DFT results

Formula, Case, Functional, Remark, A_iso(⁶⁹Ga) [MHz], Anisotropic part (A∥ − a_iso)/2 of the ⁶⁹Ga hyperfine interaction [MHz]
GaN (gallium nitride), "substitutional Ti on the Ga site, charge 0, spin 1/2, about Cs symmetry, nucleus: Ga with 4 N at 1.93 to 1.95 Å, 3.23 Å from the atom with the most spin, mean of 2 alike", DD-PBE0 on HSE06 geometries, the isotropic part lacks core polarization, 67.7, 2.38